## Cu₂InBSe₄ (I4̄, #82), Se_B
HSE06 results
(0/+1) defect level above the top of the valence band: 0.39 eV
(0/+1) defect level below the bottom of the conduction band: 1.32 eV
(−3/−2) defect level above the top of the valence band: 1.30 eV
(−3/−2) defect level below the bottom of the conduction band: 0.42 eV

## Hf₂(CN₂)N₂ (P3̄m1, #164), V_Hf
HSE06 results
(+1/+2) defect level above the top of the valence band: 1.72 eV
(+1/+2) defect level below the bottom of the conduction band: 1.82 eV

## elemental silicon, Y_Si
DD-RSH-CAM results
(0/+1) defect level above the top of the valence band: 0.34 eV
(0/+1) defect level below the bottom of the conduction band: 0.75 eV
(−1/0) defect level above the top of the valence band: 0.51 eV
(−1/0) defect level below the bottom of the conduction band: 0.58 eV

## chalcopyrite copper indium selenide (I4̄2d, #122), Seᵢ
HSE06 results
(0/+1) defect level above the top of the valence band: 0.06 eV
(0/+1) defect level below the bottom of the conduction band: 0.80 eV

## Ti₂Ru₃As₂ (R3m, #160), S_As, position 3a, x/a = 0, y/b = 0, z/c = 0.74
HSE06 results
(−1/+1) defect level above the top of the valence band: 0.72 eV
(−1/+1) defect level below the bottom of the conduction band: 0.17 eV

## BaAgAs (P6₃/mmc, #194), Agᵢ
DD-RSH-CAM results
remark: further charges may be stable
(−1/+1) defect level above the top of the valence band: 0.41 eV
(−1/+1) defect level below the bottom of the conduction band: 0.29 eV

## Mg₄TiN₄ (P1̄, #2), Tiᵢ
HSE06 results
(+3/+4) defect level above the top of the valence band: 1.06 eV
(+3/+4) defect level below the bottom of the conduction band: 1.73 eV
(+2/+3) defect level above the top of the valence band: 1.86 eV
(+2/+3) defect level below the bottom of the conduction band: 0.92 eV

## TiSi2O6 (C2/c), Al on Ti's site
r2SCAN with HSE06 band edges results
(0/+1) defect level above the top of the valence band: 0.51 eV

## RbLuO₂ (R3̄m, #166), Rbᵢ
r2SCAN with HSE06 band edges results
(0/+1) defect level above the top of the valence band: 4.98 eV
(0/+1) defect level below the bottom of the conduction band: 0.04 eV

## calcium metavanadate (C2/m, #12), v_O, atomic position 4i: 0.09, 0, 0.73
r2SCAN with HSE06 band edges results
remark: further charges may be stable
(0/+1) defect level above the top of the valence band: 3.28 eV
(0/+1) defect level below the bottom of the conduction band: 1.22 eV

## Cu2HgSiTe2S2 (C2), Te vacancy
HSE06 results
(−1/0) defect level above the top of the valence band: 0.83 eV
(−1/0) defect level below the bottom of the conduction band: 0.18 eV

## CuNb₃O₈ (P2₁/c, #14), Hᵢ
DD-RSH-CAM results
remark: further charges may be stable
(0/+1) defect level above the top of the valence band: 1.91 eV
(0/+1) defect level below the bottom of the conduction band: 0.63 eV

## Ba₃W₂O₉ (R3̄c, #167), V_W
r2SCAN with HSE06 band edges results
(+3/+4) defect level above the top of the valence band: 0.69 eV
(+2/+3) defect level above the top of the valence band: 0.97 eV

## KBi₂CuS₄ (Cmc2₁, #36), Tb_Bi, position 4a, x/a = 0, y/b = 0.35, z/c = 0.21
DD-RSH-CAM results
remark: 4f levels left out
(0/+1) defect level above the top of the valence band: 0.66 eV
(0/+1) defect level below the bottom of the conduction band: 0.97 eV

## HgGa₄Sb₄Te (R3m, #160), V_Ga, position 3a, x/a = 0, y/b = 0, z/c = 0.2
HSE06 results
(−1/0) defect level above the top of the valence band: 0.02 eV
(−1/0) defect level below the bottom of the conduction band: 0.55 eV

## chalcopyrite AGS, Gaᵢ
r2SCAN with HSE06 band edges results
remark: further charges may be stable
(+1/+3) defect level above the top of the valence band: 0.85 eV
(+1/+3) defect level below the bottom of the conduction band: 1.40 eV

## B1 strontium sulphide, N_S
r2SCAN+rVV10 with HSE06 band edges results
(+2/+3) defect level above the top of the valence band: 0.27 eV
(+2/+3) defect level below the bottom of the conduction band: 3.18 eV

## Ba₂NdSbO₆ (R3̄, #148), V_Nd
r2SCAN with HSE06 band edges results
remark: 4f levels left out
(+2/+3) defect level above the top of the valence band: 0.70 eV
(+2/+3) defect level below the bottom of the conduction band: 5.03 eV
(+1/+2) defect level above the top of the valence band: 1.16 eV
(+1/+2) defect level below the bottom of the conduction band: 4.57 eV
(0/+1) defect level above the top of the valence band: 1.22 eV
(0/+1) defect level below the bottom of the conduction band: 4.50 eV

## zinc(II) oxide, C_Zn
r2SCAN with HSE06 band edges results
remark: further charges may be stable
(+1/+2) defect level above the top of the valence band: 2.40 eV
(+1/+2) defect level below the bottom of the conduction band: 0.13 eV
(0/+1) defect level above the top of the valence band: 2.49 eV

## BiInTe2 (R3m), Sn on In's site
HSE06 results
remark: further charges may be stable; The perfect crystal gains by a distortion that a defect or a carrier set off in another calculation, so it is probably unstable at 0 K, and these numbers are for the undistorted form
(−1/+1) defect level above the top of the valence band: 0.06 eV
(−1/+1) defect level below the bottom of the conduction band: 0.09 eV

## skutterudite Rh₂Ge₃Se₃, V_Rh, at (0.0, 0.5, 0.25), Wyckoff 18f
HSE06 results
(−2/−1) defect level above the top of the valence band: 0.49 eV
(−2/−1) defect level below the bottom of the conduction band: 0.48 eV
(−3/−2) defect level above the top of the valence band: 0.58 eV
(−3/−2) defect level below the bottom of the conduction band: 0.39 eV

## Ba₄O₃ (P4̄3m, #215), Hᵢ
HSE06 results
remark: further charges may be stable
(−1/+1) defect level above the top of the valence band: 0.33 eV
(−1/+1) defect level below the bottom of the conduction band: 0.12 eV

## Al₂SbAs (I4̄2d, #122), O_Sb
DD-RSH-CAM results
remark: further charges may be stable
(−1/+1) defect level above the top of the valence band: 1.00 eV
(−1/+1) defect level below the bottom of the conduction band: 0.91 eV

## La4Zr3O12 (P1), Nb on Zr's site, site 1a at 0.72 0.41 0.88
r2SCAN with HSE06 band edges results
(−3/−2) defect level above the top of the valence band: 4.84 eV
(−3/−2) defect level below the bottom of the conduction band: 0.63 eV

## Au3NbTe4 (P-43m), Ba on Au's site
r2SCAN+rVV10 with HSE06 band edges results
remark: further charges may be stable
(−1/0) defect level above the top of the valence band: 1.21 eV
(−1/0) defect level below the bottom of the conduction band: 0.36 eV

## double perovskite tricalcium tungstate, W_Ca, position 2a, x/a = 0, y/b = 0, z/c = 0
r2SCAN with HSE06 band edges results
(0/+1) defect level above the top of the valence band: 4.27 eV
(0/+1) defect level below the bottom of the conduction band: 0.41 eV
(−1/0) defect level above the top of the valence band: 4.39 eV
(−1/0) defect level below the bottom of the conduction band: 0.29 eV
(−2/−1) defect level above the top of the valence band: 4.58 eV
(−2/−1) defect level below the bottom of the conduction band: 0.10 eV

## Al₂BiSb (I4̄2d, #122), V_Sb
DD-RSH-CAM results
remark: further charges may be stable
(−1/+1) defect level above the top of the valence band: 0.45 eV
(−1/+1) defect level below the bottom of the conduction band: 0.90 eV
(−3/−1) defect level above the top of the valence band: 1.17 eV
(−3/−1) defect level below the bottom of the conduction band: 0.18 eV

## Ba3V2O8 (R-3m), V vacancy
r2SCAN with HSE06 band edges results
(−2/−1) defect level above the top of the valence band: 3.44 eV
(−2/−1) defect level below the bottom of the conduction band: 1.94 eV
(−5/−3) defect level above the top of the valence band: 3.85 eV
(−5/−3) defect level below the bottom of the conduction band: 1.53 eV

## M-yttrium orthotantalate, Co_Ta
r2SCAN with HSE06 band edges results
(0/+2) defect level above the top of the valence band: 1.10 eV
(0/+2) defect level below the bottom of the conduction band: 4.61 eV

## MgTe₂O₅ (Pbcn, #60), C_O, Wyckoff position 4c at (0, 0.44, 0.25)
r2SCAN with HSE06 band edges results
remark: further charges may be stable
(+2/+4) defect level above the top of the valence band: 0.36 eV

## SrMgP₃O₂N₅ (P2₁/c, #14), Mn_Mg
r2SCAN with HSE06 band edges results
(+1/+2) defect level above the top of the valence band: 0.14 eV
(+1/+2) defect level below the bottom of the conduction band: 5.47 eV
(0/+1) defect level above the top of the valence band: 1.51 eV
(0/+1) defect level below the bottom of the conduction band: 4.10 eV

## O₀.₅₇₁₄In₀.₁₄₂₉Ga₀.₁₄₂₉Zn₀.₁₄₂₉ glass, Cu_Ga, average over sites
HSE06 results
remark: this method failed its lab check; a learned potential made the glass
(−1/0) defect level above the top of the valence band: 1.09 eV
(−1/0) defect level below the bottom of the conduction band: 1.60 eV